DFT results

We ran HSE06 hybrid DFT on the (0001) facet of Al4NiRh2 (R-3m) (t_film = 20.0 Å) and found that its average DOS within approximately ±0.2 eV of the Fermi level is 0.248 states/eV per atom.
When the (11-20) surface of InSnSb (P63mc) (8.5 Å film) is calculated with HSE06 hybrid DFT, the average DOS within approximately ±0.2 eV of the Fermi level is 0.268 states/eV per atom.
We ran r²SCAN-L on the (11-20) facet of SrBaF2 (R-3m) (t_film = 6.6 Å) and found that its average DOS within approximately ±0.2 eV of the Fermi level is 0.336 states/eV per atom.
We ran r²SCAN+D3(BJ) on the (110) facet of ZnAg3Y4 (P4/mmm) (t_film = 12.6 Å) and found that its average DOS within approximately ±0.2 eV of the Fermi level is 0.815 states/eV per atom.
We ran HSE06 hybrid DFT on the (100) facet of La3Si2C2 (I4/mmm) (t_film = 3.8 Å) and found that its average DOS within approximately ±0.2 eV of the Fermi level is 0.714 states/eV per atom.
When the (10-10) facet of Ni5Mn (P-62m) (t_film = 7.4 Å) is calculated with DFT (PBEsol), the average DOS within approximately ±0.2 eV of the Fermi level is 1.583 states/eV per atom, the spin polarisation of the electronic states near the Fermi level is -54.28 % and the largest local spin magnetic moment μ_spin is 3.078 μ_B.
When the (100) surface of CaMnRhP2 (I-4m2) (7.9 Å film) is calculated with MS-B86bl, the average DOS within approximately ±0.2 eV of the Fermi level is 0.499 states/eV per atom, the spin polarisation of the electronic states near the Fermi level is -24.96 % and the largest local spin magnetic moment μ_spin is 2.879 μ_B.
We ran AM05 on the (110) facet of Heusler AlPd2Hf (t_film = 9.0 Å) and found that its average DOS within approximately ±0.2 eV of the Fermi level is 0.572 states/eV per atom.
We ran HSE12s on a thin film exposing the (110) face of RuTaZr (thickness ~11 Å, Co replacing the outermost Ru atoms) and found that its average DOS within approximately ±0.2 eV of the Fermi level is 0.389 states/eV per atom, its spin polarisation of the electronic states near the Fermi level is 18.47 % and its largest local spin magnetic moment μ_spin is 1.889 μ_B.
When Hf4O (Fdd2) is calculated with r2SCAN meta-GGA, the average DOS within approximately ±0.2 eV of the Fermi level is 0.465 states/eV per atom.
When the (001) facet of AlCo (P213) (t_film = 9.1 Å) is calculated with DFT-LDA, the average DOS within approximately ±0.2 eV of the Fermi level is 1.037 states/eV per atom, the spin polarisation of the electronic states near the Fermi level is -42.88 % and the largest local spin magnetic moment μ_spin is 0.693 μ_B.
When TiHf3As4 (P3m1) is calculated with r2SCAN meta-GGA, the average DOS within approximately ±0.2 eV of the Fermi level is 0.328 states/eV per atom, the VRH shear modulus G is 75.07 GPa, the VRH-averaged elastic modulus E is 189.1 GPa, the elastic tensor component C11 is 195.2 GPa, the elastic tensor component C12 is 87.05 GPa and the elastic tensor component C13 is 99.11 GPa.
We ran r2SCAN meta-GGA on the (100) facet of PdLaSb2 (P4/nmm) (t_film = 9.0 Å) and found that its average DOS within approximately ±0.2 eV of the Fermi level is 0.663 states/eV per atom.
We ran DFT (PBEsol) on the (010) surface of Co2Pt2NiAl (C2/m) (5.5 Å film) and found that its average DOS within approximately ±0.2 eV of the Fermi level is 1.159 states/eV per atom, its spin polarisation of the electronic states near the Fermi level is -60.96 % and its largest local spin magnetic moment μ_spin is 1.788 μ_B.
We ran HSE06 hybrid DFT on Au2Nb (Cmcm) and found that its average DOS within approximately ±0.2 eV of the Fermi level is 0.350 states/eV per atom.
When the (100) facet of Pt2CoHf (I4/mmm) (t_film = 5.8 Å) is calculated with HSE06 hybrid DFT, the average DOS within approximately ±0.2 eV of the Fermi level is 0.462 states/eV per atom, the spin polarisation of the electronic states near the Fermi level is -27.69 % and the largest local spin magnetic moment μ_spin is 1.972 μ_B.
When the (001) facet of Bi4Y5S (I4/m) (t_film = 6.1 Å) is calculated with r²SCAN+SOC (remark: doubtful), the average DOS within approximately ±0.2 eV of the Fermi level is 0.362 states/eV per atom.
We ran DFT (PBEsol) on the (110) facet of Zn2NiFe (P4/mmm) (t_film = 3.7 Å) and found that its average DOS within approximately ±0.2 eV of the Fermi level is 0.581 states/eV per atom and its largest local spin magnetic moment μ_spin is 2.393 μ_B.
When the (11-20) facet of GaZr2C (R3m) (t_film = 4.9 Å) is calculated with DFT (PBEsol), the average DOS within approximately ±0.2 eV of the Fermi level is 0.769 states/eV per atom.
We ran DFT (PBEsol) on the (100) facet of Bi2Mn2Ba (I4/mmm) (t_film = 9.1 Å) (remark: not the ground state) and found that its average DOS within approximately ±0.2 eV of the Fermi level is 0.917 states/eV per atom, its spin polarisation of the electronic states near the Fermi level is -22.00 % and its largest local spin magnetic moment μ_spin is 3.699 μ_B.
We ran DFT (PBEsol) on the (110) facet of TaTi (P4/mmm) (t_film = 8.2 Å) and found that its average DOS within approximately ±0.2 eV of the Fermi level is 1.280 states/eV per atom.
When the (11-20) surface of Ti4Ru (R-3m) (6.6 Å film) is calculated with HSE06 hybrid DFT, the average DOS within approximately ±0.2 eV of the Fermi level is 0.830 states/eV per atom.
When the (100) facet of ZnPt2SrGe (I-4m2) (t_film = 10.8 Å) is calculated with r²SCAN+SOC, the average DOS within approximately ±0.2 eV of the Fermi level is 0.447 states/eV per atom.
We ran DFT (PBEsol) on a (110) film of Sc2HfGa (about 9 Å thick (on the ordered crystal's own axes), with Al for the outermost Ga) and found that its average DOS within approximately ±0.2 eV of the Fermi level is 1.333 states/eV per atom.